Computed values

Calculations on TiO2 (anatase, 8 f.u. cell, 5 Zr in place of Ti) (SQS, no configurational averaging, zero stress, space group: P2, axes: ideal anatase cell, a ≤ b) with LDA (remark: not checked against measurements) yield a lattice parameter a of 3.881 Å, a b-axis lattice constant of 3.881 Å, a c-axis lattice constant of 10.225 Å, a volume per formula unit of 38.49 Å^3 and a maximum absolute deviation of the lattice angles α, β, γ from 90° of 0.4 degrees.
Calculations on the electron-induced heterolytic cleavage SnH2Cl → SnHCl⁺ + H⁻ with isomerization of the cation in the gas phase with ωB97M-V//ωB97X-D3(BJ) (remark: not checked against measurements) yield a thermodynamic energy threshold E_thr at 0 K of 9.32 eV.
Calculations on the pristine monoclinic HfO2(-111) slab after adding 3.1 HF per nm² as adsorbate (surface area of 1.31 nm² per cell) with r2SCAN+rVV10 (remark: a rebuilt layer, which a real surface needn't reach) yield a mean Bader charge before modification of surface Hf bonded to 1 F of the added atoms of 2.69 e, a mean net atomic charge (Bader) after modification, surface Hf with 1 added F neighbors of 2.74 e, an average backbond length to O before the modification for surface Hf bound to 1 of the added F (intact backbonds only) of 2.111 Å and an avg. Hf-O back bond length, modified surface, intact bonds, surface Hf with 1 added F of 2.149 Å.
Calculations on the gas-phase reaction WOCl3 → WOCl2 + Cl with RPBE//PBE0-D3(BJ) (remark: a ground state's spin is unsure) yield an enthalpy of reaction at 298 K of 347.8 kJ/mol.
Calculations on clean IrO2(110) with adsorbed SiH4 (not dissociated, surface concentration 0.83E14 cm-2) with vdW-DF2 (remark: the same calculation in r2SCAN+rVV10 missed its lab check; the thin slab distorts; at best metastable, as a reacted form is lower in r2SCAN+rVV10) yield an adsorption energy (negative if bound) of -1.00 eV.
Calculations on Co on Al's site in GaAl7N8 [Cm] (an ordered alloy, on the 2a site with 4 N neighbours at a mean 1.90 Å) with HSE06 (remark: less sure for a partly filled d or f shell; the host's gap may be too narrow; this method missed its lab check) yield a (+1/0) level relative to the valence band maximum of 0.46 eV, a (+1/0) level's depth below the conduction band minimum of 4.77 eV, a (0/-1) level relative to the valence band maximum of 2.00 eV and a (0/-1) level's depth below the conduction band minimum of 3.23 eV.
Calculations on a surface Si atom (bonded to 3 Si, and to Al of the adsorbate; 0.4 Å below the adsorbate-free surface's top heavy atom) beside intact adsorbed AlMeCl2 on clean Si(100)-p(2×2) with buckled dimers (coverage = 0.85/nm2) with r2SCAN on r2SCAN+rVV10 geometries (remark: at best metastable, as a reacted form is lower) yield a ground-state Bader charge of Si of -0.42 e and a Bader atomic charge q(Si) in the core-hole final state, hole charge counted of -1.58 e.
With LAK ΔSCF on r2SCAN geometries, we obtain for an O atom (bonded to 2 Al at 1.70 to 1.85 Å and 1 Mg at 1.98 Å; bonded to the added Mg; 3.3 Å into the amorphous Al2O3 from the electrode's outer plane) at Mg on Al's site (2.5 Å into the amorphous Al2O3 from the electrode's outer plane) in a stack of Mo(110)/a-Al2O3/Mo(110) (+6.2 O/nm²) (remark: atoms' shifts narrowly missed their lab check; one small model of the interface; the stack has a lower, rebuilt form; the oxide's binding energies are probably too high) an O 1s core-electron binding energy (CEBE) from the Fermi level, with one-line calibration to experiment of 530.53 eV.
With HSE06 on r2SCAN geometries, we obtain for the coherent twin boundary on (111) in BAs [F-43m] (a rotation twin, under 3% compressive strain along the plane's normal, counting the work against that constant stress) a potential energy offset for electrons across the fault, cation-face side minus anion-face side of -0.043 eV.
With ωB97X-D3(BJ), we obtain for gaseous WH2⁺ (sextet, rearranged, cation of: tungsten dihydride) a harmonic vibrational wavenumber (mode 1 of 3, in increasing order) of 1001 cm-1, a harmonic vibrational wavenumber (mode 2 of 3, in increasing order) of 1420 cm-1 and a harmonic vibrational wavenumber (mode 3 of 3, in increasing order) of 3617 cm-1.
With harmonic transition-state theory on r2SCAN+rVV10//rev-vdW-DF2, we obtain for the reaction Ir(EtCp)(cod)* → Ir(cyclo[CCH2CH2CHCHCH2CH2CH])(EtCp)* + H* on Ir(111) precovered with 5.0 O per nm² (1.61 nm² cell, cod: 1,5-cyclooctadiene) (remark: the same calculation in rev-vdW-DF2 missed its lab check on clean surfaces' barriers; the barrier may be too high, as the path starts above the reactants' lowest state; any barrier to entering the layer is left out; may be too fast, as any rise to the separated fragments isn't counted) a log₁₀ of the reaction probability per gas-surface collision at 300 °C, without blocking by the layer of 0.0.
With r2SCAN+rVV10//rev-vdW-DF2, we obtain for SiH2Cl2_ad on the mixed Ni–Si termination of NiSi(111) already covered by Si adatoms at an areal density of 2.6 nm⁻² (in-plane cell area 1.16 nm²) (remark: the same calculation in rev-vdW-DF2 missed its lab check on clean surfaces) an adsorption energy E_ads (negative = bound) of -0.40 eV and a shift in adsorption energy vs. the clean surface (positive if weaker) of 0.02 eV.
Calculations on the gas-phase ligand-exchange reaction ScBr3 + BH3 → ScHBr2 + BH2Br with collision-limit rate theory on PBE0-D3(BJ)//ωB97X-D3(BJ) (remark: not checked against measurements; no saddle was found, and the real rate may be far lower; the pair may be trapped as a complex) yield a log10 of an upper bound on the high-pressure-limit rate coefficient in cm³ molecule⁻¹ s⁻¹ at 100 °C of -26.2, a log10 of an upper bound on the high-pressure-limit rate coefficient in cm³ molecule⁻¹ s⁻¹ at 200 °C of -22.3, a log10 of an upper bound on the high-pressure-limit rate coefficient in cm³ molecule⁻¹ s⁻¹ at 300 °C of -19.6 and a log10 of an upper bound on the high-pressure-limit rate coefficient in cm³ molecule⁻¹ s⁻¹ at 400 °C of -17.8.
With LAK on r2SCAN geometries, we obtain for F-43m SiGe containing 2.2×10²⁰ cm⁻³ of Sb_Si defects (0.926% of Si sites) (non-SOC calculation, ordered alloy host at its undoped r2SCAN lattice constants, periodic neutral impurity array) (remark: not checked against measurements) an EF − EC (rigid-band approximation, undoped host at the same electron concentration) of 0.103 eV and a D(EF) for rigid bands of the pure host at matched electron density of 3.3e+21 per eV per cm³.
With harmonic transition-state theory on r2SCAN+rVV10//rev-vdW-DF2, we obtain for the reaction Al(CH3CH(CH2)CH3)3* + Ti(CH3)Cl3* → Al(CH3CH(CH2)CH3)3Cl* + Ti(CH3)Cl2* on Al-terminated γ-TiAl(110) (remark: the same calculation in rev-vdW-DF2 missed its lab check on barriers; the energy of spin polarization is rev-vdW-DF2's; the saddle is only one stage's, and another may be higher; DFT didn't follow the whole path; the slab's lower magnetic state isn't used) a 300 °C reverse rate constant per site at unit coverages, log10(k/s⁻¹) of 11.1.
With B2GP-PLYP-D3(BJ)//ωB97X-D3(BJ), we obtain for the gas-phase dissociative electron attachment e⁻ + SiMe(OMe)2 → SiMe(OMe) + OCH3⁻ (remark: not checked against measurements) a thermodynamic energy threshold E_thr at 0 K of 1.87 eV.
With rev-vdW-DF2//PBE0-D3(BJ), we obtain for the gas-phase reaction Co(acac)2 → Co(acac)(CH3) + CH3C(O)CHCO (acac: acetylacetonate) (remark: not checked against measurements) an enthalpy of reaction at 298 K of 278.8 kJ/mol.
With r2SCAN-D4//ωB97X-D3(BJ), we obtain for the gas-phase dissociation MoMeF5 → MoF5 + CH3 (remark: not checked against measurements) a BDE(0 K) of 1.22 eV.
With HSE06 on r2SCAN geometries, we obtain for an O atom (bonded to 2 In and 2 Ga; 3.81 Å from the defect) at interstitial H (charge -1; as a hydroxyl; nearest metals In at 2.6 Å, Zn at 2.6 Å, Ga at 2.7 Å, Ga at 2.8 Å and In at 3.0 Å) in amorphous InGaZnO4 (remark: such values missed their lab check; a learned potential made the glass; metals trap two of the electrons, and in HSE06 such forms are almost never as stable as charge +1; includes a lasting rearrangement of the glass) a C_Q (e²qQ/h) of ¹⁷O of 2.23 MHz.
With scalar-relativistic r2SCAN, we obtain for the B + Bi system (two neutral atoms in free space) (Φ = V/VC, with VC the bare-nucleus Coulomb repulsion, lowest electronic state found) (remark: not checked against measurements) a screening function Φ(R = 0.2 Å) of 0.221, a screening function Φ(R = 0.25 Å) of 0.173, a screening function Φ(R = 0.3 Å) of 0.137, a screening function Φ(R = 0.35 Å) of 0.109, a screening function Φ(R = 0.4 Å) of 0.0878 and a screening function Φ(R = 0.45 Å) of 0.0718.
With harmonic transition-state theory on r2SCAN+rVV10//rev-vdW-DF2, we obtain for the reaction Ru(acac)* → Ru(CH3C(O)CHC(CH2)O)* + H* on Ru(0001) (acac: acetylacetonate) (remark: the same calculation in rev-vdW-DF2 missed its lab check on barriers) a log10 of the forward rate coefficient in s⁻¹ at 200 °C of 12.4, a log10 of the forward rate coefficient in s⁻¹ at 300 °C of 12.2, a log10 of the forward rate coefficient in s⁻¹ at 400 °C of 12.1 and a 300 °C reverse rate constant per site at unit coverages, log10(k/s⁻¹) of 4.2.
With r2SCAN+rVV10//rev-vdW-DF2, we obtain for Al(EtCp)(CH3) adsorbed on Al/Ni-terminated NiAl(110) (remark: the same calculation in rev-vdW-DF2 missed its lab check) an E_f [reference phases: Al(s), CH4(g), H2(g)] of 6.99 eV.
Calculations on the second intermediate in the aqueous cleavage of the B-N bond of B(OH)2-NHB(NH2)2 (a cluster model of boron nitride) by water (3 further explicit waters, in pure water, associative path; at this point: adduct) with ωB97M-V/SMD//B3LYP-D4 yield a Wiberg bond index of the B–N bond to the leaving group of 0.58, a net atomic charge of the boron centre from intrinsic atomic orbitals of 0.88 e and an intrinsic atomic orbital (IAO) charge of the departing nitrogen of -0.73 e.
With r2SCAN-D4//PBE0-D3(BJ), we obtain for the gas-phase reaction cyclo[C(CH(CH3)2)CH2CH2C(CH3)CHCH] → cyclo[C(CH3)CH2CH2C(CHCH3)CHCH] + CH3 an enthalpy of reaction at 298 K of 236.1 kJ/mol.
With r2SCAN, we obtain for tetragonal (P42/nmc) Hf0.5Zr0.5O2:Mg with Mg at a cation-site fraction of 6.25% and compensating V_O at an O-site fraction of 3.12% (coherent with the (001) plane of the polar phase at 0% biaxial strain, in its own most stable orientation, one SQS supercell (Hf15Zr15Mg2O62)) (remark: not checked against measurements; the tetragonal cell is distorted, and is tetragonal only on average) an average high-frequency dielectric constant ε∞ of 4.74.
Calculations on SiH4 on (010)-oriented ScSi with a mixed Sc/Si terminating layer (crystal axes chosen so that c < a < b) with rev-vdW-DF2 (remark: this method missed its lab check on binding energies) yield a G_ads (harmonic), 10 Pa, 200 °C of -0.01 eV, a G_ads (harmonic), 10 Pa, 300 °C of 0.22 eV and a G_ads (harmonic), 10 Pa, 400 °C of 0.44 eV.
Calculations on the F + Sn system (two neutral atoms in free space) (pair energy minus the sum of the isolated-atom energies, lowest state found) with scalar-relativistic ωB97M-V (remark: not checked against measurements) yield a V(r = 0.5 Å) of 902.1 eV, a V(r = 0.6 Å) of 505.5 eV, a V(r = 0.7 Å) of 298.6 eV, a V(r = 0.8 Å) of 184.7 eV, a V(r = 0.9 Å) of 117.7 eV and a V(r = 1 Å) of 73.76 eV.
Calculations on the gas-phase dissociation Nb(NtBu)Cl → NbCl + NtBu with B2GP-PLYP-D3(BJ)//ωB97X-D3(BJ) (remark: not checked against measurements) yield a BDE(0 K) of 5.82 eV.
Calculations on gaseous LaCp2H with PBE0-D3(BJ) yield a total dipole moment of 3.93 D, a highest occupied molecular orbital (HOMO) energy of -6.04 eV, a computed ΔE_HOMO-LUMO of 4.69 eV, a ZPE correction to the electronic energy of 450.0 kJ/mol, a S°_298 of 435 J/(mol K) and a harmonic IR peak position of the most intense band of 1306 cm-1.
With r2SCAN on r2SCAN+rVV10 geometries, we obtain for reacted hexafluoroacetylacetone (enol) (turned into C6H5F6O2 (with CH3 from the slab, on Si)) on amorphous SiO2 surface at a coverage of 4.1 Si-CH3 groups per nm² (coverage = 0.69/nm2) (remark: one small patch, and a learned potential made the glass; other products may be lower) an E_vac(with adsorbate) − E_vac(without adsorbate) of 0.15 eV.
With r2SCAN+rVV10, we obtain for the ligand transfer O* + NbF5 → O-NbF4* + F*, which hands F to a top Cu atom (originally bonded to 1 O) on Cu2O(111) at zero adsorbate coverage (surface area of 1.24 nm² per cell) (remark: not checked against measurements; a higher saddle may lie on the way; a lower path may exist; a spin crossing wasn't calculated; much of the barrier may be the way back from a partly reacted state) an energy of the TS referenced to the separated reactants of -1.15 eV and a reverse reaction barrier of 0.08 eV.
Calculations on a C atom (bonded to H and 2 C, and to Ru of the surface) of intact adsorbed hexafluoroacetylacetone (enol) on bare RuAl(110) (coverage 1.00 per nm²) with RPBE ΔSCF on r2SCAN+rVV10 geometries (remark: its lab check passed, but had no case like this) yield a C 1s core-level binding energy (CLBE, Fermi-level reference, aligned to one measured peak) of 284.25 eV.